DFT results

Calculations on TiRuFeGe [F-43m] with PET-OMat-S (machine-learned potential) (remark: without LO-TO splitting) yield a highest optical phonon frequency at Γ of 261 cm⁻¹.
With MS2, we obtain for CrSeTe [P3m1] a DOS near EF (about ±0.2 eV) of 0.431 states/eV per atom, an avg. Fermi velocity vF of 5.366 10⁵ m/s, a spin polarisation near the Fermi level of 34.45 % and a maximum atom-resolved spin moment of 2.786 μB.
With hybrid DFT (HSE06), we obtain for MgSnF6 [Fm-3m] a calculated band gap of 7.50 eV.
With hybrid DFT (HSE06), we obtain for RbKBr2F2 [Cmcm] an enthalpy of formation of -1.87 eV per atom.